Calculated properties

gallium zinc oxide (amorphous, 1 Ga per 1 Zn), Ga atom (neighbours O at 1.84, 1.85 and 1.93 Å; H at 1.71 Å; nearest metal Ga at 2.86 Å; 1.71 Å from the defect) at an O vacancy holding two H (charge +2; as one H on metal and a hydroxyl; the missing O was bonded to 2 Ga and 1 Zn; nearest metals Ga at 1.9 Å, Ga at 1.9 Å, Ga at 3.5 Å, Zn at 3.8 Å and Ga at 3.8 Å) / LAK ΔSCF on r²SCAN geometries (remark: not checked against measurements; a learned potential made the glass; includes a lasting rearrangement of the glass; without the cell's charged background, about 0.2 eV higher per unit of positive charge) / Ga 2p XPS binding energy shift vs. the mean over Ga atoms in the defect-free film: 0.68 eV
(2×1)-reconstructed Si(100) surface with each dimer atom capped by a single H, band of the rock of CH3 bonded to N (the 3rd highest in wavenumber of 3 such; 4 modes per cell) at the reacting site after the step Si-H* + HfCp(NMe2)3 → Si-Hf(C5H5)(NMe2)2* + HNMe2, cell area 1.2 nm² / PBEsol (remark: not checked against measurements; the product may have lower forms) / IR intensity per cell with the field normal to the surface: 0.2 km/mol